compound; space group; case; functional; remark; result
Pd2AuZn3; P4/mmm; neutral Au-on-Pd antisite, 24-atom cell; DFT-PBEsol; -; electronic density of states near the Fermi level (within about 0.4 eV) 0.305 states/eV per atom
diiron silicide (Fe2Si); P-3m1; (11-20) facet, 3.9 Å thick film; SOGGA; -; "electronic density of states near the Fermi level (within about 0.2 eV) 0.889 states/eV per atom; spin polarisation near the Fermi level -15.35 %; largest local spin magnetic moment μ_spin 2.046 μB"
Ti4Al7Ge; P-1; close pair; PET-OMAD-S (machine-learned potential); -; energy of the pair relative to the two isolated defects 0.132 eV
TiPtGa; P63/mmc; Ta substituting for Ti, 1 in 12; DFT-r2SCAN; -; electronic density of states near the Fermi level (within about 0.4 eV) 0.615 states/eV per atom
AlCoNb; I4mm; Nb-site vanadium, 1 of 9 replaced; DFT-r2SCAN; -; "unit cell dimension a 2.889 angstrom; unit-cell parameter c 10.11 angstrom; avg. dopant–NN distance (14 neighbors) 2.841 angstrom; ΔV_atom/V_atom -1.012 %"
AgTaO3; R-3c; neutral Ag vacancy, 40-atom cell, from the pure elements; MACE-MPA-0 (machine-learned potential); -; E_form 0.06 eV
AlTi3C; Pm-3m; Ti-site Sc (ScTi), 1 of 24 replaced; r2SCAN+D3(BJ); -; ΔE_sub 0.22 eV
SnAg2La5; I4/mcm; La-site Lu (LuLa) (12-fold site), 1 of 20 replaced; DFT-r2SCAN; -; "unit cell dimension a 8.528 angstrom; unit-cell parameter c 13.66 angstrom; avg. dopant–NN distance (12 neighbors) 3.530 angstrom; ΔV_atom/V_atom -0.871 %"
Ge2BiGaTe5; R3m; -; DFT-HSE06; -; electronic density of states near the Fermi level (within about 0.4 eV) 0.249 states/eV per atom
Hg2ZnCo3Zr3; Amm2; -; DFT-HSE06; doubtful: the reference from which the result counts may be unsound; E_mix (ref. ZrCoZn and ZrCoHg, both P-62m) -148.0 meV/atom
Pd2Cr3V3; R32; -; DFT-r2SCAN; doubtful; bulk modulus B0 133 GPa
NiPdP(100) surface; P4/nmm; 10.7 Å thick film; PBEsol+DMFT; -; "largest local d moment surviving at long times in the paramagnet 0.050 μB; largest instantaneous d-electron local moment 1.004 μB; ratio of the quasiparticle effective mass to the band mass 1.141"